Simulation summary

Calculations on (cyclopentadienyl)tris(dimethylamido)hafnium adsorbed on a full inhibitor layer of hexafluoroacetylacetone (enol) (bound by Hhfac + NH2* → C5HO2F6* + NH3; 1.7 per nm²), less one molecule per cell, on a-Si3N4 with 4.3 NH2/nm² and 4.3 NH/nm² (1.16 nm² slab cell, gas phase at 10 Pa) with transition-state theory on HSE06-D3(BJ)//r2SCAN+rVV10 (remark: not checked against measurements; one patch of a glass that a learned potential made; the slab has a lower form; with estimated vibrations) yield a log10 of the equilibrium site occupancy (fraction of sites) by the intact molecule at 250 °C, neglecting reactions of -5.1.
With transition-state theory on optB88-vdW//r2SCAN+rVV10, we obtain for (diisopropylamino)silane adsorbed on a full inhibitor layer of butanethiol (bound by BuSH → C4H9S* + ½ H2; 5.7 per nm²) on bare ruthenium(0001) (1.57 nm² slab cell, gas phase at 10 Pa) (remark: not checked against measurements; with estimated vibrations) a log10 of the equilibrium site occupancy (fraction of sites) by the intact molecule at 250 °C, neglecting reactions of -9.4.
Calculations on W(CO)6 adsorbed on a full inhibitor layer of (dimethylamino)trimethylsilane (bound by SiMe3(NMe2) + H* → SiC3H9* + C2H7N; 2.8 per nm²) on a-SiO2 (4.1 OH/nm²) (1.45 nm² slab cell, gas phase at 10 Pa) with transition-state theory on ωB97M-V//r2SCAN+rVV10 (remark: not checked against measurements; one patch of a glass that a learned potential made; the slab has a lower form; with estimated vibrations) yield a log10 of the equilibrium site occupancy (fraction of sites) by the intact molecule at 250 °C, neglecting reactions of -7.7.
Calculations on tricarbonyl(cycloheptatriene)molybdenum adsorbed on a full inhibitor layer of trimethoxy(propyl)silane (bound by Si(nPr)(OMe)3 → SiC5H13O2* + CH2O* + ½ H2; 2.0 per nm²) on bare tungsten(110) (1.48 nm² slab cell, gas phase at 10 Pa) with transition-state theory on optB88-vdW//r2SCAN+rVV10 (remark: not checked against measurements; with estimated vibrations) yield a log10 of the equilibrium site occupancy (fraction of sites) by the intact molecule at 250 °C, neglecting reactions of -4.5.
With transition-state theory on r2SCAN+rVV10, we obtain for MoO2Br2 adsorbed on a full inhibitor layer of bis(dimethylamino)dimethylsilane (bound by SiMe2(NMe2)2 + H* → SiC4H12N* + C2H7N; 1.8 per nm²), less one molecule per cell, on a-Al2O3 (7.2 OH/nm²) (1.11 nm² slab cell, gas phase at 10 Pa) (remark: not checked against measurements; one patch of a glass that a learned potential made; the slab has a lower form; with estimated vibrations) a log10 of the equilibrium site occupancy (fraction of sites) by the intact molecule at 400 °C, neglecting reactions of -3.0.